DFT results

Task: estimate the GLLB-SC result for Ba₄SbBr₅ [C2/m, no. 12].
Answer: reciprocal of the direction-averaged inverse hole effective mass 1.700 m_e

Q: What does r²SCAN give for Ge3AsO4F3 [R3] (at 2 GPa)?
A: The reciprocal of the direction-averaged inverse hole effective mass is 3.764 m_e.

Q: What does LAK give for SnO [Pca2₁, no. 29] (uniaxially strained by -1.5% along [100])?
A: The reciprocal of the direction-averaged inverse hole effective mass is 0.851 m_e and the median optical transition energy E_med is 4.647 eV.

Q: What does PBEsol+D3(BJ) give for Mg₂Al₂Se₅ [P3̄m1, no. 164]?
A: The reciprocal of the direction-averaged inverse hole effective mass is 0.602 m_e.

Task: estimate the rVV10 result for C16H22Br6F2As2Sn [P-1] (remark: doubtful).
Answer: reciprocal of the direction-averaged inverse hole effective mass 2.959 m_e

Task: estimate the SCAN+rVV10 result for GaAlTe₂ [P6̄m2, no. 187].
Answer: reciprocal of the direction-averaged inverse hole effective mass 0.289 m_e

Q: What does rSCAN give for Ba3Pb5O8 [I4mm]?
A: The reciprocal of the direction-averaged inverse hole effective mass is 1.891 m_e and the median optical transition energy E_med is 5.357 eV.

Task: estimate the rev-vdW-DF2 result for SbN₂F₅ [Immm, no. 71] (remark: doubtful).
Answer: reciprocal of the direction-averaged inverse hole effective mass 5.601 m_e

Task: estimate the GGA-PBEsol result for KHSe [P2₁/m, no. 11].
Answer: reciprocal of the direction-averaged inverse hole effective mass 0.720 m_e, G_VRH 5.96 GPa, Hill-averaged Young's modulus 15.61 GPa, Voigt-Reuss-Hill Poisson ratio ν_VRH 0.309 and polycrystalline longitudinal sound velocity 2.840 km/s

Task: estimate the r²SCAN result for KLu₂NbO₆ [P2₁/c, no. 14].
Answer: reciprocal of the direction-averaged inverse hole effective mass 2.964 m_e

Q: What does TASK give for half-Heusler TiPtGe?
A: The reciprocal of the direction-averaged inverse hole effective mass is 0.560 m_e.

Task: estimate the HISS result for Mg₂VO₃ [C2/m, no. 12] (remark: doubtful).
Answer: reciprocal of the direction-averaged inverse hole effective mass 2.679 m_e